First-principles data

With r²SCAN+D3(BJ), we obtain for the (100) surface plane of K2CdGeSe4 in I-42m (7.9 Å film) an electron affinity (EA) of 3.41 eV.
With hybrid DFT (HSE06), we obtain for a neutral Sn-on-Pb antisite (next to 3 Se and 3 Te) in Pb2SnSe2Te in P3m1 (24-atom cell) (remark: doubtful: the cells may differ in a second way, such as a distortion that only some of them made, so their differences needn't come from the stated change) a maximum host-atom displacement Δr_max of 0.234 Å.
With hybrid DFT (HSE06), we obtain for a Te atom occupying a Sb lattice site (next to 1 Ga and 3 In) in In2Ga4AlSb7 in Imm2 (1 in 14) (remark: doubtful) a substitution energy of 0.39 eV.
Calculations on TaNbC in P3m1 with MVS yield an average DOS within approximately ±0.4 eV of the Fermi level of 0.270 states/eV per atom.
With DFT (PBEsol), we obtain for a neutral In-on-Y antisite in Y6In2CO in Fm-3m (30-atom cell) an average DOS within approximately ±0.4 eV of the Fermi level of 0.440 states/eV per atom.
With DFT (LDA), we obtain for a Sn atom occupying an In lattice site (4-fold site) in In3AlSe6 in Cm (1 in 12) a calculated gap between the highest occupied and lowest unoccupied levels of 0.000 eV.
With DFT (PBEsol), we obtain for the (101) surface plane of Cu2PSe4 in I-42m (4.8 Å film) a vacuum work function of 5.37 eV.
Calculations on the (110) surface plane of Co2ZnSi in P4/mmm (3.8 Å film) with r²SCAN+rVV10 yield a surface energy γ of 2.48 J m-2.
Calculations on a neutral Pb vacancy (site 1 of 2) in Pb6Se5Te in C2/m (36-atom cell, from the pure elements) with DFT (PBEsol) (remark: doubtful) yield a ΔE_f of 1.88 eV.
With hybrid DFT (HSE06), we obtain for CaV2O6 in C2/m a calculated largest spacing between adjacent energy levels near the Fermi level of 4.598 eV and a calculated gap between the highest occupied and lowest unoccupied levels of 4.598 eV.
Calculations on a neutral Cu vacancy (10-fold site) in CaCu6Sb4 in P3 (33-atom cell, from the pure elements) with DFT (LDA) (remark: doubtful: it includes the strain energy of another functional's geometry) yield a ΔE_f of 0.34 eV.
With rMS-RPBEl, we obtain for Cd substituting for Hg in Ag2HgGeSe2Te2 in C2 (1 in 4) (remark: doubtful: it includes the strain energy of another functional's geometry) a substitution energy of -0.57 eV.
With LDA+U, we obtain for Cu6InO8Cl in Fm-3m an average DOS within approximately ±0.4 eV of the Fermi level of 0.458 states/eV per atom.
With EAM (force field), we obtain for PtPdNi2 in R-3m an incompressibility of 182 GPa.
Calculations on a Fe atom occupying a Ni lattice site (site 1 of 2) in Zr2Ni2P3 in P-1 (1 in 8) with r²SCAN+rVV10 yield an average DOS within approximately ±0.4 eV of the Fermi level of 0.461 states/eV per atom.
Calculations on the (11-20) surface plane of KLiTlSb in R3m (9.4 Å film) with DFT (PBEsol) yield a valence band maximum below the vacuum level of 3.47 eV.
With SCAN, we obtain for PdGeSe3 in C2/m an onset of the high-absorption region (α ≥ 10/μm) of 1.830 eV, a R(589 nm) of 40.38 %, a n(589 nm) of 4.146, an extinction coefficient at 589 nm of 1.156, a n(193 nm) of 1.877 and an extinction coefficient at 193 nm of 1.833.
With DFT (PBEsol), we obtain for a film with its surfaces parallel to the (110) planes of WNi2 (about 11 Å thick ({111} on the underlying cubic axes), with Co for the outermost Ni) an average DOS within approximately ±0.2 eV of the Fermi level of 1.014 states/eV per atom and an electron spin polarization in an energy window around E_F of -17.95 %.
With rVV10, we obtain for Cr2AsPS8 in Cm an atomic volume of 20.9 Å3/atom.
Calculations on Hf3BSe3 in P21/m with SevenNet-l3i5 (machine-learned potential) yield a ΔH_f of -1.20 eV per atom.
With r²SCAN+SOC, we obtain for the (100) surface of SrAuCuSi2 in I-4m2 (4.2 Å film) an average DOS within approximately ±0.2 eV of the Fermi level of 0.505 states/eV per atom.
Calculations on the (110) surface of InGa2Al2N5 in I4mm (8.6 Å film) with DFT (LDA) (remark: doubtful: it includes the strain energy of another functional's geometry) yield a surface energy γ of 0.89 J m-2.
With DFT (PBEsol), we obtain for a neutral Pd vacancy (next to 10 Ni and 2 Pd) in Pd3Ni7 in C2/m (30-atom cell) an average nearest-neighbor outward relaxation at the defect site of -0.065 Å and a maximum host-atom displacement Δr_max of 0.132 Å.
Calculations on a neutral Ge vacancy (next to 2 Ge and 8 Ta) in Ta4VGe3 in C2/c (32-atom cell, from the pure elements) with r²SCAN+SOC (remark: doubtful: it includes the strain energy of another functional's geometry) yield a ΔE_f of 1.51 eV.